When the junction between In0.125Al0.4375Ga0.4375N and In0.1875Al0.8125N, pseudomorphic on Mg0.1875Zn0.8125O(0001) is calculated with HSE06 with spin–orbit coupling (remark: this method failed a lab check: barrier for holes), the valence band step from In0.1875Al0.8125N to In0.125Al0.4375Ga0.4375N is 0.133 eV.

When the junction between Al0.5Ga0.5N and In0.1875Ga0.8125N, pseudomorphic on GaN(0001) is calculated with HSE06 with spin–orbit coupling (remark: this method failed a lab check: barrier for holes), the valence band step from In0.1875Ga0.8125N to Al0.5Ga0.5N is -0.522 eV.

We ran HSE06 with spin–orbit coupling on the junction between GaN and In0.25Al0.75N, pseudomorphic on ZnO(0001) (remark: this method failed a lab check: barrier for holes) and found that its valence band step from In0.25Al0.75N to GaN is 0.377 eV.

We ran HSE06 with spin–orbit coupling on the junction between In0.1875Al0.8125N and Al0.125Ga0.875N, pseudomorphic on GaN(0001) (remark: this method failed a lab check: barrier for holes) and found that its valence band step from Al0.125Ga0.875N to In0.1875Al0.8125N is -0.275 eV.

When In0.3125Al0.6875N/In0.1875Al0.8125N on ZnO(0001) is calculated with HSE06 with spin–orbit coupling (remark: this method failed a lab check: barrier for holes), the valence band step from In0.1875Al0.8125N to In0.3125Al0.6875N is 0.080 eV.

When the junction between Al0.125Ga0.875N and In0.3125Al0.5625Ga0.125N, pseudomorphic on ZnO(0001) is calculated with HSE06 with spin–orbit coupling (remark: this method failed a lab check: barrier for holes), the valence band step from In0.3125Al0.5625Ga0.125N to Al0.125Ga0.875N is 0.081 eV.

When the junction between Al0.625Ga0.375N and AlN, pseudomorphic on AlN(0001) is calculated with HSE06 with spin–orbit coupling (remark: this method failed a lab check: barrier for holes), the valence band step from AlN to Al0.625Ga0.375N is 0.233 eV.

We ran HSE06 with spin–orbit coupling on In0.1875Ga0.8125N/Al0.0625Ga0.9375N on GaN(0001) (remark: this method failed a lab check: barrier for holes) and found that its valence band step from Al0.0625Ga0.9375N to In0.1875Ga0.8125N is 0.255 eV.

We ran HSE06 with spin–orbit coupling on the junction between In0.0625Al0.625Ga0.3125N and In0.3125Al0.6875N, pseudomorphic on GaN(0001) (remark: this method failed a lab check: barrier for holes) and found that its valence band step from In0.3125Al0.6875N to In0.0625Al0.625Ga0.3125N is -0.210 eV.

When the junction between LaAl0.5Lu0.5O3 and KTa0.75Nb0.25O3, pseudomorphic on KTa0.75Nb0.25O3(001) is calculated with a dielectric-dependent hybrid with spin–orbit coupling (remark: the hole barrier from the first layer into the second missed its lab check), the valence band step from KTa0.75Nb0.25O3 to LaAl0.5Lu0.5O3 is 0.059 eV.

When In0.0625Ga0.9375N/In0.25Al0.5Ga0.25N on ZnO(10−10) is calculated with HSE06 with spin–orbit coupling (remark: this method failed a lab check: barrier for holes), the valence band step from In0.25Al0.5Ga0.25N to In0.0625Ga0.9375N is 0.278 eV.

We ran HSE06 with spin–orbit coupling on the junction between GaN and In0.125Ga0.875N, pseudomorphic on GaN(10−10) (remark: this method failed a lab check: barrier for holes) and found that its valence band step from In0.125Ga0.875N to GaN is -0.130 eV.

We ran HSE06 with spin–orbit coupling on GaN/In0.25Al0.125Ga0.625N on GaN(0001) (remark: this method failed a lab check: barrier for holes) and found that its valence band step from In0.25Al0.125Ga0.625N to GaN is -0.152 eV.

We ran a dielectric-dependent hybrid with spin–orbit coupling on CaTiO3/LaAl0.75Lu0.25O3 on SrTiO3(001) and found that its valence band step from LaAl0.75Lu0.25O3 to CaTiO3 is 0.043 eV.

We ran HSE06 with spin–orbit coupling on the junction between InAs0.3125Sb0.6875 and In0.4375Al0.5625Sb, pseudomorphic on AlSb(110) and found that its valence band step from In0.4375Al0.5625Sb to InAs0.3125Sb0.6875 is 0.126 eV and its calculated band gap of InAs0.3125Sb0.6875 is 0.075 eV.

When the junction between GaN and In0.1875Al0.8125N, pseudomorphic on ZnO(0001) is calculated with HSE06 with spin–orbit coupling (remark: this method failed a lab check: barrier for holes), the valence band step from In0.1875Al0.8125N to GaN is 0.371 eV.

We ran HSE06 with spin–orbit coupling on the junction between In0.375Al0.625N and GaN, pseudomorphic on GaN(10−10) (remark: this method failed a lab check: barrier for holes) and found that its valence band step from GaN to In0.375Al0.625N is -0.131 eV.

When Al0.5Ga0.5N/In0.3125Al0.5Ga0.1875N on GaN(0001) is calculated with HSE06 with spin–orbit coupling (remark: this method failed a lab check: barrier for holes), the valence band step from In0.3125Al0.5Ga0.1875N to Al0.5Ga0.5N is -0.272 eV.

When the junction between GaN and In0.0625Al0.0625Ga0.875N, pseudomorphic on GaN(10−10) is calculated with HSE06 with spin–orbit coupling (remark: this method failed a lab check: barrier for holes), the valence band step from In0.0625Al0.0625Ga0.875N to GaN is -0.049 eV.

We ran HSE06 with spin–orbit coupling on In0.25Al0.5Ga0.25N/In0.0625Ga0.9375N on GaN(0001) (remark: this method failed a lab check: barrier for holes) and found that its valence band step from In0.0625Ga0.9375N to In0.25Al0.5Ga0.25N is -0.180 eV.

When the junction between In0.25Al0.75N and In0.0625Al0.9375N, pseudomorphic on GaN(0001) is calculated with HSE06 with spin–orbit coupling (remark: this method failed a lab check: barrier for holes), the valence band step from In0.0625Al0.9375N to In0.25Al0.75N is 0.204 eV.

When the junction between In0.125Al0.625Ga0.25N and In0.1875Al0.8125N, pseudomorphic on GaN(0001) is calculated with HSE06 with spin–orbit coupling (remark: this method failed a lab check: barrier for holes), the valence band step from In0.1875Al0.8125N to In0.125Al0.625Ga0.25N is 0.148 eV.

When the junction between In0.125Ga0.875N and In0.1875Al0.8125N, pseudomorphic on GaN(0001) is calculated with HSE06 with spin–orbit coupling (remark: this method failed a lab check: barrier for holes), the valence band step from In0.1875Al0.8125N to In0.125Ga0.875N is 0.493 eV.

When In0.125Al0.6875Ga0.1875N/GaN on ZnO(10−10) is calculated with HSE06 with spin–orbit coupling (remark: this method failed a lab check: barrier for holes), the valence band step from GaN to In0.125Al0.6875Ga0.1875N is -0.343 eV.